CdCl2-type NiO2; r²SCAN+U; net magnetization: 0.0 μB per atom
Al2MgSbAsSe4 in P3m1, #156; DFT-r2SCAN; net magnetization: 0.0 μB per atom
SnZr3O8 in P-43m, #215; DFT-r2SCAN; net magnetization: 0.0 μB per atom
CoTe in P-3m1; DFT-r2SCAN; net magnetization: 0.1 μB per atom
ω-Zr in P6/mmm; DFT-r2SCAN; net magnetization: 0.0 μB per atom
CuAl2-type Fe2B; DFT-r2SCAN; net magnetization: 1.5 μB per atom [observed: saturation moment per atom = 1.27 μB (0 K, absolute saturation)]
Pt3RhP8 in R-3, #148; DFT-r2SCAN; net magnetization: 0.0 μB per atom
RuBiS in P21/c, #14; r²SCAN+rVV10; net magnetization: 0.0 μB per atom
ZnSnBiSb in R3m; r²SCAN+rVV10; net magnetization: 0.0 μB per atom
AlCe2N3 in C2/c, #15; DFT-r2SCAN (remark: the magnetic order is undecided); net magnetization: 0.3 μB per atom
BeSiP2 in I-42d, #122; DFT-r2SCAN; net magnetization: 0.0 μB per atom
Na2S2O7 in C2; HSEsol; net magnetization: 0.0 μB per atom